Calculated properties

wurtzite AlN (P63mc), Ge on Al's site next to Li on Al's site, charge 0, spin 1/2, about Cs symmetry, nucleus: Al with 4 N at 1.89 to 1.90 Å, 2.82 Å from the atom with the most spin by DFT-HSE06 (remark: the isotropic part lacks core polarization) → smallest-magnitude principal component of A(²⁷Al) 5.91 MHz, principal ²⁷Al hyperfine coupling of second-largest magnitude 5.91 MHz, principal ²⁷Al hyperfine coupling of largest magnitude 7.07 MHz
α-Al$_{2}$O$_{3}$ (#167), Al-site vanadium, charge +1, spin 1/2, about C1 symmetry, nucleus: Al with 6 O at 1.84 to 1.98 Å, 3.55 Å from the atom with the most spin by DFT-HSE06 (remark: the isotropic part lacks core polarization) → smallest-magnitude principal component of A(²⁷Al) 6.44 MHz, principal ²⁷Al hyperfine coupling of second-largest magnitude 6.55 MHz, principal ²⁷Al hyperfine coupling of largest magnitude 9.61 MHz